Computed values

1. [HfF(H2O)7]³⁺ complex in water, spin singlet, dodecahedral coordination: ωB97M-V/SMD//B3LYP-D4 with no outer waters HOMO eigenvalue -12.964 eV, E_LUMO (possibly a diffuse state) 0.251 eV, Gibbs energy of solvation in a continuum solvent -1963.6 kJ mol⁻¹, μ (center-of-mass origin) 15.13 D
2. hydroxylated monoclinic HfO2 (-111) facet with 2.3 terminal OH and 2.3 μ-OH groups per nm², intact adsorbed tricarbonyl(1,3-cyclohexadiene)ruthenium, surface concentration Γ = 0.76 nm⁻²: r²SCAN on r²SCAN+rVV10 geometries adsorbate-induced vacuum level shift relative to the adsorbate-free surface -0.66 eV
3. gas-phase EI fragmentation ZrCl(OH)2 + e⁻ → [Zr(OH)2]⁺ + Cl + 2e⁻: CCSD(T)//ωB97X-D3(BJ) (remark: not checked against measurements) reaction threshold energy from thermochemistry at 0 K 11.63 eV
4. MoCl2 (space group Cmce, #64): r²SCAN+rVV10//rev-vdW-DF2 (remark: not checked against measurements) formation energy -1.20 eV atom⁻¹; vs experiment: formation enthalpy -67.4 kcal/mol, or -0.974 eV/atom (298 K)